DFT-PBEsol predicts that cobalt aluminide (Pm-3m) ((123)[11-1] shear loading, all other σ_ij = 0) has a true (Cauchy) shear stress when sheared by 21% of 16.9 GPa, a true (Cauchy) shear stress when sheared by 24.5% of 17.2 GPa, a true (Cauchy) shear stress when sheared by 28% of 17.1 GPa and a true (Cauchy) shear stress when sheared by 31.5% of 16.1 GPa. RPBE gives cadmium selenide (P6_3mc) (hexagonal wurtzite, shear plane (0001), shear direction [2-1-10], cell otherwise free to deform) a true (Cauchy) shear stress when sheared by 1.4% of 0.18 GPa, a true (Cauchy) shear stress when sheared by 3.5% of 0.44 GPa, a true (Cauchy) shear stress when sheared by 7% of 0.87 GPa, a true (Cauchy) shear stress when sheared by 10.5% of 1.27 GPa, a true (Cauchy) shear stress when sheared by 14% of 1.64 GPa and a true (Cauchy) shear stress when sheared by 17.5% of 1.96 GPa. DFT-PBEsol gives zinc telluride (F-43m) ((111)[-1-12] shear loading, all other σ_ij = 0) a true (Cauchy) shear stress when sheared by 38.5% of 6.04 GPa. DFT-PBEsol predicts that tantalum disilicide (P6_222) (C40 structure, (0001)[01-10] shear, all other stress components relaxed) has a true (Cauchy) shear stress when sheared by 1.4% of 1.97 GPa, a true (Cauchy) shear stress when sheared by 3.5% of 4.89 GPa, a true (Cauchy) shear stress when sheared by 7% of 9.62 GPa, a true (Cauchy) shear stress when sheared by 10.5% of 14.0 GPa, a true (Cauchy) shear stress when sheared by 14% of 17.6 GPa and a true (Cauchy) shear stress when sheared by 17.5% of 20.2 GPa.